We ran PBEsol, with HSE06's band energies on CuZn2AlSe4 [I-42m] and found that its acoustic scattering fraction of the p-type resistivity ρ_ac/ρ (nearest 5%) is 5 %, its hole momentum relaxation time is 35 fs, its hole mobility parallel to the c axis of a uniaxial crystal is 100 cm2/V·s, its μ_h (best axis, full matrix elements) is 100 cm2/V·s, its magnitude of the thermoelectric power α for hole doping of 10¹⁸ cm⁻³ within that model is 450 μV/K and its valence-band DOS mass m*_DOS based on HSE06 band energies is 0.80 m_e.

We ran PBEsol, with HSE06's band energies on BeGeP2 [I-42d] and found that its acoustic scattering fraction of the p-type resistivity ρ_ac/ρ (nearest 5%) is 20 %, its hole momentum relaxation time is 100 fs, its hole mobility parallel to the c axis of a uniaxial crystal is 380 cm2/V·s, its μ_h (best axis, full matrix elements) is 430 cm2/V·s, its magnitude of the thermoelectric power α for hole doping of 10¹⁸ cm⁻³ within that model is 420 μV/K and its valence-band DOS mass m*_DOS based on HSE06 band energies is 0.63 m_e.

When BeCd4Te5 [#82] is calculated with PBEsol, with HSE06's band energies, the acoustic scattering fraction of the p-type resistivity ρ_ac/ρ (nearest 5%) is 10 %, the hole momentum relaxation time is 33 fs, the hole mobility parallel to the c axis of a uniaxial crystal is 98 cm2/V·s, the μ_h (best axis, full matrix elements) is 110 cm2/V·s, the magnitude of the thermoelectric power α for hole doping of 10¹⁸ cm⁻³ within that model is 440 μV/K and the valence-band DOS mass m*_DOS based on HSE06 band energies is 0.70 m_e.

When BaPo [#225] is calculated with PBEsol, with HSE06's band energies, the acoustic scattering fraction of the p-type resistivity ρ_ac/ρ (nearest 5%) is 0.00 %, the hole momentum relaxation time is 16 fs, the μ_h (best axis, full matrix elements) is 71 cm2/V·s, the magnitude of the thermoelectric power α for hole doping of 10¹⁸ cm⁻³ within that model is 420 μV/K, the valence-band DOS mass m*_DOS based on HSE06 band energies is 0.59 m_e and the μ(m*_DOS/m_0)^(3/2) for holes is 32 cm2/V·s.